{"compound": "hydroxylated α-Al2O3(0001), with 15.3 bridging OH per nm²", "system": "reaction O-H* + ZrCl4 → O-ZrCl3* + HCl (first ligand exchange), 1.37 nm² cell", "method": "transition-state theory on HSE06-D3(BJ)//r2SCAN+rVV10", "remark": "r2SCAN+rVV10 missed its lab check on barriers", "log10 of the rate constant in s⁻¹ from the adsorbed state at 100 °C": -1.3, "log10 of the rate constant in s⁻¹ from the adsorbed state at 200 °C": 1.8, "log10 of the rate constant in s⁻¹ from the adsorbed state at 300 °C": 3.8, "log10 of the rate constant in s⁻¹ from the adsorbed state at 400 °C": 5.2}
{"compound": "Si(001)-(2×1) with all other surface sites capped by H", "system": "reaction GeH3* + H* → GeH2* + H2(g) (elimination from an adsorbed fragment; the group's H leaves with the other site's H) at neighbouring atoms of two dimers in one row (Si-GeH3 and Si-H), 2.36 nm² surface cell", "method": "transition-state theory on RPBE//r2SCAN+rVV10", "remark": "not checked against measurements", "decadic logarithm of the kinetic constant for passing over the barrier, k in s⁻¹, at 400 °C": -6.7, "decadic logarithm of the kinetic constant for passing over the barrier, k in s⁻¹, at 600 °C": -2.2, "decadic logarithm of the kinetic constant for passing over the barrier, k in s⁻¹, at 800 °C": 0.7, "decadic logarithm of the kinetic constant for passing over the barrier, k in s⁻¹, at 1000 °C": 2.7}
{"compound": "α-cristobalite SiO2(101) surface with 4.9 single silanol groups/nm²", "system": "reaction O-H* + Si2H6 → O-SiH2(SiH3)* + H2 (first ligand exchange), 1.63 nm² supercell", "method": "transition-state theory on r2SCAN+rVV10", "remark": "this method missed its lab check on barriers", "log10 of the rate constant (s⁻¹) for reaction from the adsorbed state at 300 °C": -2.3, "log10 of the rate constant (s⁻¹) for reaction from the adsorbed state at 400 °C": -0.3}
{"compound": "pristine W(110) surface", "system": "reaction WF6 → WF5* + F* (dissociative adsorption), 1.13 nm² surface cell", "method": "transition-state theory on rev-vdW-DF2//r2SCAN+rVV10", "remark": "r2SCAN+rVV10 missed its lab check on barriers; a barrierless path may exist", "log10 of the rate constant in s⁻¹ from the adsorbed state at 100 °C": 11.2, "log10 of the rate constant in s⁻¹ from the adsorbed state at 200 °C": 11.4, "log10 of the rate constant in s⁻¹ from the adsorbed state at 300 °C": 11.5, "log10 of the rate constant in s⁻¹ from the adsorbed state at 400 °C": 11.6}
{"compound": "otherwise clean germanium(001)-2×1, strained by −1.5% in-plane", "system": "reaction Cl* + H* → HCl(g) (recombinative desorption) at neighbouring atoms of two dimers in one row (Ge-Cl and Ge-H), 2.48 nm² surface cell", "method": "transition-state theory on r2SCAN+rVV10", "remark": "this method missed its lab check on barriers; the products lie above the transition state", "decadic logarithm of the kinetic constant for passing over the barrier, k in s⁻¹, at 300 °C": 1.4, "decadic logarithm of the kinetic constant for passing over the barrier, k in s⁻¹, at 400 °C": 3.1, "decadic logarithm of the kinetic constant for passing over the barrier, k in s⁻¹, at 500 °C": 4.4}
{"compound": "otherwise H-covered Si(001)-(2×1) with SB steps (rebonded)", "system": "reaction PH3(g) → PH2* + H* (dissociative adsorption) at two neighbouring rebonded atoms at a step's foot (bare Ge and bare Ge), 4.73 nm² surface cell", "method": "transition-state theory on RPBE//r2SCAN+rVV10", "remark": "r2SCAN+rVV10 missed its lab check on barriers", "log10 of the rate constant in s⁻¹ from the adsorbed state at 400 °C": 10.6, "log10 of the rate constant in s⁻¹ from the adsorbed state at 600 °C": 10.9, "log10 of the rate constant in s⁻¹ from the adsorbed state at 800 °C": 11.2, "log10 of the rate constant in s⁻¹ from the adsorbed state at 1000 °C": 11.4}
{"compound": "Ti(0001) whose terrace holds 3.4 F atoms per nm²", "system": "etch step *TiF2 + *F → TiF3(g) (the Ti is an adatom, and takes F from the terrace), 1.19 nm² surface cell", "method": "transition-state theory on rev-vdW-DF2//r2SCAN+rVV10", "remark": "not checked against measurements; a higher saddle may lie on the way; its electronic state is in doubt; r2SCAN+rVV10's magnetism here may be an artefact; the products lie above the transition state; the saddle may be that of another motion", "decimal logarithm of the rate constant for surmounting the barrier (s⁻¹) at T = 25 °C": 3.6, "decimal logarithm of the rate constant for surmounting the barrier (s⁻¹) at T = 250 °C": 7.8, "decimal logarithm of the rate constant for surmounting the barrier (s⁻¹) at T = 600 °C": 10.0}
{"compound": "β-phase Si3N4 (0001) surface functionalized with OH at 6.0 groups/nm² and NH at 6.0 groups/nm²", "system": "etch step (*N)SiF3 + HF(g) + H2O(g) → *NH + H2O(g) + SiF4(g) (HF breaking the last Si-N back bond, with H2O as the proton's relay; once the site has reacted with 2 HF), 1.50 nm² surface cell", "method": "transition-state theory on HSE06-D3(BJ)//r2SCAN+rVV10 with a CCSD(T) cluster correction", "remark": "r2SCAN+rVV10 missed its lab check on barriers; the surface is metastable, as it has a lower form", "log10 of the rate constant in s⁻¹ for reaction from the adsorbed state at 25 °C": -12.4, "log10 of the rate constant in s⁻¹ for reaction from the adsorbed state at 250 °C": -2.2, "log10 of the rate constant in s⁻¹ for reaction from the adsorbed state at 600 °C": 3.3}
{"compound": "otherwise H-covered 4H-SiC(000-1) with bilayer steps", "system": "reaction Br* + H* → HBr(g) (recombinative desorption) at an atom of a step's edge and a top atom bonded to it (Si-Br and C-H), 2.62 nm² cell", "method": "transition-state theory on r2SCAN+rVV10", "remark": "this method missed its lab check on barriers; the products lie above the transition state; the saddle may be that of another motion", "decadic logarithm of the kinetic constant for passing over the barrier, k in s⁻¹, at 1100 °C": 1.9, "decadic logarithm of the kinetic constant for passing over the barrier, k in s⁻¹, at 1350 °C": 3.9, "decadic logarithm of the kinetic constant for passing over the barrier, k in s⁻¹, at 1600 °C": 5.4}
{"compound": "adsorbate-free GaN(10-10)", "system": "reaction B(C2H5)3(g) → B(C2H5)2* + C2H5* (dissociative adsorption; B(C2H5)2 goes to the N atom and C2H5 to the Ga atom) at two top atoms that surface each other across a trough (bare Ga and bare N), 1.32 nm² surface cell", "method": "transition-state theory on r2SCAN+rVV10", "remark": "this method missed its lab check on barriers", "log10 of the rate constant in s⁻¹ from the adsorbed state at 700 °C": 10.4, "log10 of the rate constant in s⁻¹ from the adsorbed state at 900 °C": 10.9, "log10 of the rate constant in s⁻¹ from the adsorbed state at 1100 °C": 11.2}
{"compound": "hydroxylated β-Ga2O3(010), with 5.8 terminal OH and 5.8 bridging OH per nm²", "system": "reaction O-H* + O-GaMe2* → (O)2GaMe* + CH4 (later ligand exchange; following O-H* + GaMe3 → O-GaMe2* + CH4; the grafted Ga is bonded to one O and one OH of the surface), 1.37 nm² cell", "method": "transition-state theory on RPBE//r2SCAN+rVV10", "remark": "r2SCAN+rVV10 missed its lab check on barriers", "decadic logarithm of the kinetic constant for passing over the barrier, k in s⁻¹, at 100 °C": 6.3, "decadic logarithm of the kinetic constant for passing over the barrier, k in s⁻¹, at 200 °C": 7.8, "decadic logarithm of the kinetic constant for passing over the barrier, k in s⁻¹, at 300 °C": 8.8, "decadic logarithm of the kinetic constant for passing over the barrier, k in s⁻¹, at 400 °C": 9.6}
{"compound": "pristine Ir(111) surface", "system": "reaction Cl* + SiMe3* → SiMe3Cl (ligand's removal by a reducing agent's fragment; following SiMe3Cl → SiMe3* + Cl*; the grafted Si is bonded to one Ir of the surface), 1.02 nm² surface cell", "method": "transition-state theory on r2SCAN+rVV10", "remark": "not checked against measurements", "decadic logarithm of the kinetic constant for passing over the barrier, k in s⁻¹, at 100 °C": -8.9, "decadic logarithm of the kinetic constant for passing over the barrier, k in s⁻¹, at 200 °C": -4.3, "decadic logarithm of the kinetic constant for passing over the barrier, k in s⁻¹, at 300 °C": -1.4, "decadic logarithm of the kinetic constant for passing over the barrier, k in s⁻¹, at 400 °C": 0.7}